DFT results

| Crystal | Case | Functional | Remark | Binding energy per atom against free atoms (positive if bound) [eV] |
|---|---|---|---|---|
| 3-atom Ni cluster on CH3-terminated Si(111), with one CH3 per top-layer Si atom | lowest-energy geometry found, no chemical reaction with the support | rev-vdW-DF2 | the same calculation in r2SCAN+rVV10 missed its lab check; an atom lies within the surface; the program warned about an electronic state; the flat form isn't level | 4.24 |